DFT results

Within r2SCAN+rVV10, CuLiSe2 (P2_1/c) is found to have a ΔH_f of -0.49 eV per atom.
a (0001)-oriented V2Ta2BaO11 surface (R-3m) was studied in the study of adsorption in HSE06 (starting from r2SCAN's structures), where its adsorption energy E_ads of OH calculated with the HSE06 hybrid functional equals 2.44 eV.
PbSb2O6-type MnSb2O6 was studied in r2SCAN+U, where its free energy of adsorption ΔG_ads of OH equals 1.08 eV, its O₂ evolution overvoltage equals 0.76 V, its reaction free energy of the OH* → O* step equals 1.99 eV and its absolute deviation of ΔG_O − ΔG_OH from 1.6 eV equals 0.39 eV.
Within r²SCAN, a (101)-oriented Cu2GeTeS2 surface (Imm2) (remark: may be polar) is found to have a surface energy σ of 0.37 J/m2.
Li5Mn9TiO20 (P-1) was studied in r2SCAN+U (remark: the magnetic order is undecided), where its max. atomic moment equals 3.35 μB, its μ_0M_s equals 0.20 T and its energy change from FM to the most stable non-FM ordering equals -12 meV per magnetic atom.
NbMg2N3 (C2/c) was studied in MS2, where its cell volume per atom equals 10.3 Å³ per atom.
Within r²SCAN, Cu4CaSi3 (P4/mmm) is found to have an E_surf for the lowest-energy termination of the most easily formed face of 1.08 J/m2.
Within r²SCAN, Ni23Co8Fe (P4/mmm) is found to have a magnetic moment per atom of 1.11 Bohr magnetons per atom.
Within r²SCAN, Al3PtPd3Si (R3) is found to have a shear elastic modulus of 73 GPa and a Young's modulus E of 193 GPa.
breyite (CaSiO3) (P-1) was studied in r²SCAN, where its shear elastic modulus equals 43 GPa and its Young's modulus E equals 110 GPa.
Hf2Si (I4/mcm) was studied in r²SCAN, where its shear elastic modulus equals 109 GPa and its Young's modulus E equals 263 GPa.
Within r²SCAN, a (110)-oriented SnPd2Li surface (Fm-3m) is found to have an E_vac − E_F of 4.24 eV.